With r²SCAN+D4, we obtain for Bi3Ga2Te3Cl9 (space group P3m1, #156) a ρ of 4.29 g/cm^3 and a decomposition energy ΔE_d (compound minus competing phases) of 142 meV atom⁻¹.
Calculations on EuYIF4 (space group P4/nmm, #129) with r²SCAN+U, with Eu²⁺ and U = 5 eV yield a lowest empty 4f level in r2SCAN+U of 11.3 eV and an uppermost filled 4f level position calculated with r2SCAN + Hubbard U of 0.7 eV.